| compound | symmetry | case | theory | remark | result |
|---|---|---|---|---|---|
| MnZnCo$_2$Se$_4$ | P$\bar{4}$2m, no. 111 | - | MACE-MPA-0 (machine-learned potential) | doubtful: it relaxed to a cell whose proportions differ from the given one's by over 8% | shear modulus (Hill average) 15.31 GPa; Young's modulus (Hill average) 39.36 GPa; highest zone-centre vibration of the computed cell 214.2 cm⁻¹; energy of mixing from MnCo3Se4 and MnZn3Se4 in the P-43m structure 52.25 meV/atom; Poisson's ratio (Hill average) 0.286; longitudinal speed of sound in a polycrystal 3.036 km/s |
| Mg$_6$S$_5$Se | C2/m, no. 12 | - | DFT (PBEsol) | without LO-TO splitting | highest zone-center phonon 357 cm⁻¹ |
| KNaC2N2 | Pmc21 | - | r2SCAN meta-GGA | doubtful: the cell and its end members may not have kept one structure | energy of mixing from KCN and NaCN in the Pnma structure 5.768 meV/atom |
| NbW$_3$S$_2$Se$_6$ | P3m1, no. 156 | - | rVV10 | without LO-TO splitting | highest zone-center phonon 385 cm⁻¹ |
| Be$_4$ZrTi | Immm, no. 71 | -1% equibiaxial strain in (001) | DFT (PBEsol) | - | volume 12 Å³ per atom |
| Ta$_6$O | C2/m, no. 12 | under an applied pressure of 15 GPa | r2SCAN meta-GGA | - | longest distance from O to its first shell of neighbours 2.214 Å; change in volume -5.674 % |
| AlGaSSe2 | R3m | - | rVV10 | - | lowest optical phonon at the zone centre (negative if imaginary) 41.33 cm⁻¹ |
| Pd$_2$PtAl | P4/mmm, no. 123 | - | DFT (PBEsol) | - | bulk modulus 208 GPa |